Compound & Space group & System & Functional & Result \\
\hline
BiIn₃PAs₃ & Amm2 & - & vdW-DF-cx & DOS near E_F (about ±0.2 eV) 0.220 states/eV per atom \\
Nb₂WMo & P2/m & -1.2% biaxial strain in the (100) plane & DFT (LDA) & DOS near E_F (about ±0.2 eV) 0.587 states/eV per atom; mean magnitude of the group velocity on the Fermi surface 6.794 10⁵ m/s; energy relative to the unstrained structure 4.037 meV/atom; average in-plane stress (tensile positive) -3.328 GPa \\